Calculated properties

ωB97X-D3(BJ) gives the reactant complex of the gas-phase reaction MoO2(acac)2 + C6H5OH → MoO2(OC6H5)(acac) + Hacac (singlet; second reactant: a molecular model of a phenolic hydroxyl; surface modeled: an oxidised carbon mask, or a resist; Hacac: acetylacetone (enol), acac: acetylacetonate) a molar entropy at 298 K and 1 bar referenced to the isolated reactants of -185.1 J/(mol K) and a q_Hirshfeld (first reactant fragment) of 0.04 e.

rev-vdW-DF2//r2SCAN+rVV10 gives the reaction N2H4(g) → N2H3* + H* (dissociative adsorption; N2H3 goes to the In atom and H to the N atom) at two top atoms that face each other across a trough (bare In and bare N) on clean (101̄0)-oriented InN surface (surface supercell of 1.61 nm²) (remark: r2SCAN+rVV10 missed its lab check on barriers) a transition-state energy relative to the adsorbed state of 0.12 eV, a transition state energy with respect to the isolated reactants of -1.62 eV and a reverse barrier of 0.57 eV.

DFT (PBEsol) gives the band of the Ga-O stretch of O bonded to three Ga and Zn (mixed with the Zn-O stretch of O bonded to three Ga and Zn; one mode per cell) at the reacting site before the step O-GaMe2* + H2O → O-GaMe(OH)* + CH4 (earlier: GaMe3 binds at O-H and loses Me as CH4) on amorphous InGaZnO₄ surface carrying 6.9 × 10¹⁴ OH/cm² (simulation cell of 1.2 nm²) (remark: one small patch, and a learned potential made the glass) an average length of the stretching bonds of 1.953 Å.

PBE0-D3(BJ) on r2SCAN+rVV10 geometries gives the reaction Si-C + H2S → Si-SH + H-C of one molecule with one Si-C bond in amorphous SiOCN (hydrogen content 11 at.%, cell composition Si₄₀O₄₀N₁₈C₁₀H₁₄) (one representative bond, r = 1.86 Å, attacked atom Si (neighbors O ×2, N ×1, C ×1), leaving atom C (neighbors H ×2, Si ×2, angles to the bond 109°/110°/112°)) (remark: barely checked against measurements; the glass is a bond-switching model; probably about 0.2 eV too low, to judge by coupled cluster on molecules) a transition state energy E_TS (referenced to the free gas and pristine glass) of 2.53 eV and an activation energy E_a from the lowest-energy pre-reaction state at the bond of 3.19 eV.

RPBE//r2SCAN+rVV10 predicts that the reaction Zn(C2H5)2(g) → ZnC2H5* + C2H5* (dissociative adsorption) at the two atoms of one dimer (bare As and bare As) on clean InAs(001) β2(2×4) (top-layer dimer, 2.96 nm² cell) (remark: not checked against measurements) has an energy of adsorption before reaction, with negative values for bound states of 0.34 eV and an energy of the product relative to the separated reactants of -0.23 eV.

r2SCAN meta-GGA gives the 18 O atoms (those within 4 Å of the defect) at an O vacancy with one H 2.5 Å away (charge -1; as H on metal; the missing O was bonded to 1 Ga and 2 Zn; the metals nearest to the vacant site are Ga at 1.6 Å, Zn at 1.7 Å, Zn at 2.2 Å, Ga at 2.9 Å and Ga at 3.3 Å) in amorphous gallium-zinc oxide (1:1 Ga:Zn) (remark: not checked against measurements; a learned potential made the glass; metals trap two of the electrons; without the cell's charged background, about 0.2 eV higher per unit of positive charge) an average initial-state O 1s core-level binding energy shift relative to the same atoms in the defect-free structure of -0.16 eV.

r2SCAN + Landauer transport gives molybdenum on the Al sublattice at the Σ5 (310)[001] symmetric tilt grain boundary in L1₂-ordered Al₃Sc (0.95 solute atoms/nm²) (remark: this method missed its lab check on pure metals' clean boundaries; may not be converged) a solute-induced increase in specific grain boundary resistance of 0.11 fΩ m², a RA of 1.90 fΩ m², a mean probability of electron backscattering at the interface of 52.4 % and a G/A (Landauer) of 0.2752 ×10¹⁵ S/m².

HSE06 on r2SCAN+rVV10 geometries predicts that (Be, Sn) co-doped layered hexagonal AlN with 4.17% Be and 4.17% Sn on the cation sites, layers held flat (fully relaxed, single Al₄₄Be₂Sn₂N₄₈ SQS) (remark: not checked against measurements) has a valence band top measured from that of the wurtzite phase, using anion alignment of 1.14 eV and a CBM relative to wurtzite CBM (aligned at the anions) of 0.44 eV.

PBEsol on HSE06 geometries predicts that Os on Si's site in β-Si3N4 (P63/m) (charge -1, spin 1/2, about Cs symmetry) has a summed spin population Σρ(N) of 0.32 electrons, a summed spin population Σρ(Os) of 0.59 electrons and a summed spin population Σρ(Si) of 0.09 electrons.

RPBE ΔSCF on r2SCAN+rVV10 geometries predicts that an N atom (in C6H18HfN3; bonded to 2 C and Hf; one of 2 alike) of the adsorbed product of the step Hf(NMe2)4 → Hf(NMe2)3* + NMe2* on W(110) slab with a p(2×1) array of O adatoms in threefold-coordinated hollows (½ monolayer) (surface coverage 0.88 nm⁻²) (remark: its lab check passed, but had no case like this; the product may have lower forms; the hole is probably overscreened in this small cell) has a binding energy of the N 1s photoemission line (zero at the Fermi level, calibrated using one measured line) of 398.06 eV.

rev-vdW-DF2//r2SCAN+rVV10 predicts that the reaction SiH2(g) + Cl* → SiH2Cl* (insertion in a surface bond) at a surface Sn atom next to Ge on Cl-covered Ge(001)-2×1 (2.56 nm² cell) (remark: not checked against measurements; a structure isn't fully relaxed) has an energy of adsorption before reaction, with negative values for bound states of -1.83 eV and an energy of the product relative to the separated reactants of -3.02 eV.

rev-vdW-DF2//r2SCAN+rVV10 gives a neutral Sn atom on Al's site in clean (110)-oriented AlAs surface (surface supercell of 1.36 nm²) (remark: r2SCAN+rVV10 missed its lab check) a surface segregation energy referenced to layer 6, negative if favored of -1.06 eV, a subsurface segregation energy from layer 6 to layer 2, negative if favored of -0.37 eV, an E_seg(6→3), negative = favourable of -0.29 eV and a segregation energy to the 4th atomic layer from the 6th (negative = energetically favored) of -0.19 eV.

r2SCAN meta-GGA gives interfacial Cr at coincident Mo(001)/TiN(001) (solute replacing the most compressed Mo atom, one per 0.79 nm², 8:9 surface-cell coincidence, 45° rotation, strain on TiN -0.7% and -0.7%) (remark: not checked against measurements; an idealized interface, with no sites tried inside the TiN) an energy of the segregated solute minus that of the solute on a substitutional site in bulk Mo of -0.63 eV.

PBEsol on r2SCAN geometries gives Sb diffusion via vacancies in NiAl (Pm3̄m, #221) (starting from Sb_Ni + V_Ni, lowest-energy pair with Sb moved to the Al site) (remark: the same calculation in r2SCAN missed its lab check; may not be converged with the cell's size; an upper bound) a Q at fixed vacancy concentration of 1.82 eV.

HSE06 hybrid DFT gives the Sc–N complex (ScHf–NO) in monoclinic HfO₂ (P2₁/c, #14) (charge +1, spin 1/2, on the O site with 3 Hf at a mean 2.08 Å, about C1 symmetry, nucleus: Hf with 7 O at 2.03 to 2.25 Å, 3.09 Å from the atom with the most spin) (remark: the isotropic part lacks core polarization) a ¹⁷⁷Hf A-tensor eigenvalue of smallest magnitude of 23.2 MHz, an intermediate-magnitude principal value of the ¹⁷⁷Hf hyperfine tensor of 23.6 MHz and a hafnium-177 hyperfine interaction tensor eigenvalue farthest from zero of 30.8 MHz.

PBE0-D3(BJ)/SMD//B3LYP-D4 gives Al-Sb bond breaking by OH⁻(aq) in AlSb modeled as an AlCl₂(H₂O)-SbH₂ cluster (3 extra explicit H2O, [etchant] = 1 M, hydrolysis pathway) (remark: this method missed its lab check; includes the metal's uptake of water; the metal may hold too few waters) a reactant-complex free energy at 25 °C, referenced to the free reactants of -78.8 kJ/mol, a Gibbs free energy of the 1st TS referenced to reactants at infinite separation, Al–Sb bond cleavage, T = 25 °C of -50.7 kJ/mol, a Gibbs energy of the intermediate relative to the separated reactants, with the bond broken and no new group other than water on the metal, 25 °C of -75.6 kJ/mol, a Gibbs free energy change from the isolated reactants to the second transition state (hydrogen transfer) at 25 °C of -71.2 kJ/mol and a Gibbs free energy of the product complex relative to the separated reactants at 25 °C of -135.4 kJ/mol.

DD-PBE0 on HSE06 geometries gives the vacancy–Bi complex (VGe–BiGe) in diamond-cubic Ge (Fd3̄m, #227) (at the measured lattice, charge -2, spin 1/2, about Cs symmetry, nucleus: Ge with 4 Ge at 2.46 to 2.52 Å, 2.52 Å from the atom with the most spin, mean of 2 alike) (remark: probably depends on the cell's size; sensitive to the k-mesh) a Voronoi spin population of the atom of 0.048 electrons.

ωB97X-D3(BJ) predicts that the post-reaction complex for the gas-phase ligand metathesis AlH₂Cl + SiH₄ → AlH₃ + SiH₃Cl (singlet state) has a molar entropy at 298 K and 1 bar referenced to the isolated reactants of -115.5 J/(mol K) and a q_Hirshfeld (first reactant fragment) of -0.04 e.

LAK on r2SCAN geometries predicts that an O atom (bonded to 1 Ga and 2 Zn; 2.77 Å from the defect) at interstitial H (charge +1; as a hydroxyl; nearest metals Zn at 2.4 Å, Zn at 2.4 Å, Zn at 2.4 Å, Ga at 2.6 Å and Zn at 2.8 Å) in amorphous gallium-zinc oxide (1:2 Ga:Zn) (remark: such values missed their lab check; a learned potential made the glass; includes a lasting rearrangement of the glass) has an oxygen-17 quadrupolar coupling C_Q of 4.92 MHz.

PBEsol (partly with r2SCAN force constants) + T-matrix and Boltzmann transport gives interstitial B in wurtzite GaN (P63mc) (charge +1, no free-carrier scattering, 1e20 defects/cm³, averaged over directions) (remark: the same calculation in r2SCAN missed its lab check on dopants that give free carriers; the defect's scattering is probably a little low) a lattice thermal conductivity at room temperature with defect scattering from force-constant changes only (defect mass neglected) of 116 W m-1 K-1.

r2SCAN+rVV10 predicts that wurtzite Al0.67Sc0.33N with As on 2.08% of the anion sites (stress-free, one quasi-random Al32Sc16N47As cell, uniform polarization reversal through the layered hexagonal structure) has a mean displacement of the anion sublattice relative to the cation sublattice of 1.036 Å and a path-averaged effective charge of an anion of -3.01 e.

rev-vdW-DF2 gives the reaction BH3* → BH2* + H* on Mo(321) precovered with 7.2 Br per nm² (1.11 nm² cell) (remark: this method missed its lab check on clean surfaces' barriers; any barrier to entering the layer is left out) an apparent activation energy relative to the gas-phase reactant of -2.38 eV.

r2SCAN meta-GGA gives Sb on Ti's site in rhombohedral BaTiO3 (R3m) (remark: this charge state isn't settled) a nearest-neighbor Sb-O distance (charge state +1) of 1.98 Å, a displacement of Sb from the lattice site in charge state +1 of 0.13 Å, a nearest-neighbor Sb-O distance (charge state -1) of 2.12 Å and a displacement of Sb from the lattice site in charge state -1 of 0.14 Å.

r2SCAN on HSE06 geometries gives the Ga–Al complex (GaTi–AlTi) in rutile (TiO₂) (charge -1, spin 1/2, about C1 symmetry, nucleus: Ti with 6 O at 1.89 to 2.00 Å, 4.45 Å from the atom with the most spin) (remark: this charge is never the stable one) a C_Q(⁴⁷Ti) of -19.5 MHz and a Voronoi spin population of the atom of 0.000 electrons.

HSE06 hybrid DFT predicts that Ga-site Pt (PtGa) in cubic GaAs (charge -2, spin 1/2, about Cs symmetry, nucleus: Pt with 4 As at 2.41 to 2.42 Å, part of the defect and with the most spin) has a Voronoi spin population of the atom of 0.434 electrons, a s-orbital spin population in the atom's PAW sphere of 0.003 electrons, a PAW-sphere p spin population of the atom of 0.015 electrons and a d-projected spin magnetization within the atom's PAW sphere of 0.306 electrons.

transition-state theory on PBEsol gives Ir/Ir(111), single adatom at an A-type step with alternating Ir and Ni edge atoms (remark: the same calculation in r2SCAN+rVV10 missed its lab check on barriers; the adatom is metastable, as it's lower once it enters or rearranges the surface; the added element's arrangement is assumed; the prefactor is assumed, and may be tenfold off) a k_ex,down per path (T = 25 °C) of 2.1e+07 s⁻¹, a k_ex,down per path (T = 100 °C) of 2.3e+08 s⁻¹, a k_ex,down per path (T = 250 °C) of 3.5e+09 s⁻¹ and a k_ex,down per path (T = 400 °C) of 1.6e+10 s⁻¹.

RPBE//r2SCAN+rVV10 gives the reaction Hf(THF)* + THF(g) → Hf(THF)2* at a top Hf atom (originally bonded to 6 F; already out on the surface, 6.3 Å from its lattice site) on m-HfO₂(1̄11) fluorinated to 18.3 F per nm² (restructured surface, 1.31 nm² supercell) (remark: not checked against measurements; a state may be metastable; the surface has many rebuilt forms, and lower ones may exist; the surface is metastable, as it has a lower form) an energy of reaction for ligand uptake of -0.48 eV.

r2SCAN meta-GGA predicts that CoAl (Pm3̄m, #221) (under uniaxial compression along [111], all other stress components relaxed) (remark: past the first instability in r2SCAN) has a dilatation ΔV/V_0 at an applied compressive strain of 30% of -19.5 %.

r2SCAN on r2SCAN+rVV10 geometries predicts that one Kr atom in HfAl₂O₅ (amorphous) (at one cell's bottleneck, in a ring of 4 Al, 2 Hf and 6 O atoms, centred 1.14 Å from the nearest atom of the undisturbed glass, closest contact Kr to O 2.47 Å) (remark: not checked against measurements; a learned potential made the glass; bonds of the glass change; one of the path's saddles is unconfirmed, so the barrier may be too low; a lower path may be missing) has a percolation barrier for permeation through the glass, measured from the free gas of 7.31 eV and an overall diffusion barrier along the optimal minimum-energy path (MEP) through the glass, referenced to the lowest-energy site of 4.16 eV.

r2SCAN on r2SCAN+rVV10 geometries gives a Si atom (bonded to N and 3 C) of intact adsorbed SiMe3(NMe2) on bare In0.5Ga0.5As(110) (coverage 0.69 per nm²) (remark: the alloy is an ordered stand-in) a Bader charge on Si in the ground state of 2.84 e, a Bader charge of Si with the core hole (hole charge included) of 2.07 e and a Bader electrons gained by the adsorbate upon core-hole creation (overestimates the charge transfer) of 0.14.

r2SCAN meta-GGA gives an O dangling bond (backed by one Si) with added H near the interface of SiO2 on Si(110) (model 2) (3.6 Å into the amorphous SiO2 from interface 2) (remark: one site in one model; a lower structure may be missing; the same calculation in HSE06 missed its lab check) a binding energy of H relative to an interstitial H 4.1 Å into the amorphous SiO₂, E_F at the valence-band maximum of Si (positive = bound) of 3.48 eV, a H binding energy, E_F at the center of the Si band gap, reference interstitial H 4.1 Å into amorphous SiO₂, positive when bound of 3.48 eV and an E_b,H (positive if bound) w.r.t. interstitial H 4.1 Å into amorphous SiO₂ at E_F = E_C(Si) of 3.37 eV.

LC-ωPBE-D3(BJ)/SMD//B3LYP-D4 predicts that Al–As bond cleavage in Al(OH)₂(H₂O)-AsH₂ (a cluster model of AlAs) by H₃PO₄ in aqueous solution (1 M etchant, 3 more waters treated explicitly, bond from the metal to the incoming group forms first) (remark: this method missed its lab check; in ωB97M-V/SMD it lies below a neighboring minimum, so is no barrier from that side; includes the metal's uptake of water; the metal may hold too few waters) has a G_rel of the 4th TS (Al–As bond-breaking step, 25 °C, separated reactants as reference) of -72.0 kJ/mol.